Simulation summary

α-cristobalite SiO2(101) with 4.9 Q³ silanols/nm², Sb atom (in C2H6O2Sb; bonded to 2 O, and to O of the surface) of the adsorbed product of the step O-Sb(OEt)2* + H2O → O-Sb(OH)(OEt)* + EtOH (earlier: Sb(OEt)3 binds at O-H and loses OEt as EtOH), coverage 0.61 per nm²; r2SCAN on r2SCAN+rVV10 geometries (remark: the product may have lower forms; less sure, as electrons probably drifted into a level that the hole pulls down); Sb Bader charge (core-hole state, incl. hole charge): 2.37 e; Bader electron gain ΔN of the adsorbate in response to core ionization (overestimates the transferred charge): 0.23
Sb atom dissolved interstitially in amorphous Ni50Zr50, relaxed from the largest voids, mean over sites; r²SCAN (remark: a learned potential made the glass); Bader charge of Sb at the transition state of the easiest hop: -0.94 e; QTAIM atomic volume of Sb at the saddle point of the hop with the smallest migration barrier: 25.7 Å^3; m_Sb at the transition state (TS) of the lowest-barrier hop: 0 μB; nearest-neighbour distance of Sb at the saddle point of the lowest-barrier hop: 2.48 Å
CHf (space group Fm-3m), Sb(i) diffusion; r²SCAN; Bader charge on Sb in the most stable configuration: -0.96 e; m_Sb, lowest-energy state: 0 μB; ΔV_rel (ground state): 33.0 Å^3; nearest antimony-hafnium separation in the lowest-energy state: 2.57 Å; nearest antimony-carbon separation in the lowest-energy state: 2.71 Å
Ru2Al3 (space group I4/mmm), Sb migration by the vacancy mechanism, on Al's site, paired with a vacancy of Al; r²SCAN; Bader charge on Sb in the most stable configuration: 0.31 e; m_Sb, lowest-energy state: 0 μB; ΔV_rel (ground state): 0.0 Å^3; nearest antimony-ruthenium separation in the lowest-energy state: 2.61 Å; nearest antimony-aluminum separation in the lowest-energy state: 2.94 Å
zinc-blende GaSb (space group F-43m), Ga on Sb's site next to a vacancy of Sb, charge -1; r²SCAN; mean Bader charge per atom for 2 Sb atoms lying 5.7 Å from the defect center: -0.33 e; mean Bader charge per atom for 2 Sb atoms lying 6.4 Å from the defect center: -0.32 e
Sb atom dissolved interstitially in amorphous Ta75Si25, relaxed from the largest voids, mean over sites; r²SCAN (remark: a learned potential made the glass); Bader charge of Sb at the transition state of the easiest hop: -0.87 e; QTAIM atomic volume of Sb at the saddle point of the hop with the smallest migration barrier: 22.3 Å^3; m_Sb at the transition state (TS) of the lowest-barrier hop: 0 μB; nearest-neighbour distance of Sb at the saddle point of the lowest-barrier hop: 2.60 Å
CTa2 (space group P-3m1), Sb(i) diffusion; r²SCAN; q_Bader(Sb) at the transition state: -0.81 e; magnetic moment of Sb at the transition state: 0 μB; V_rel (saddle point): 31.2 Å^3; shortest Sb-Ta interatomic distance at the saddle point: 2.50 Å; shortest Sb-C interatomic distance at the saddle point: 3.11 Å
zinc-blende GaP (space group F-43m), Sb on Ga's site, charge +2, atom: Sb with 4 P at 2.49 Å, part of the defect; r²SCAN; net Bader charge on Sb in the ground state: 0.83 e
Sb atom dissolved interstitially in amorphous NbN, relaxed from the largest voids, mean over sites; r²SCAN (remark: a learned potential made the glass); net Bader charge on Sb in the relaxed resting position: -0.65 e; Bader volume of Sb at its equilibrium site: 25.2 Å^3; Sb magmom, relaxed site: 0 μB; shortest Sb–X distance (X = any atom), relaxed geometry: 2.71 Å
RuSi (space group Pm-3m), vacancy-assisted Sb migration, on Si's site, paired with a vacancy of Si; r²SCAN; q_Bader(Sb) at the transition state: 0.69 e; magnetic moment of Sb at the transition state: 0 μB; V_rel (saddle point): 10.5 Å^3; shortest Sb-Ru interatomic distance at the saddle point: 2.37 Å; shortest Sb-Si interatomic distance at the saddle point: 2.99 Å
Sb atom dissolved interstitially in amorphous Ru80P20, relaxed from the largest voids, mean over sites; r²SCAN (remark: a learned potential made the glass); Bader charge of Sb at the transition state of the easiest hop: 0.52 e; QTAIM atomic volume of Sb at the saddle point of the hop with the smallest migration barrier: 17.2 Å^3; m_Sb at the transition state (TS) of the lowest-barrier hop: 0 μB; nearest-neighbour distance of Sb at the saddle point of the lowest-barrier hop: 2.53 Å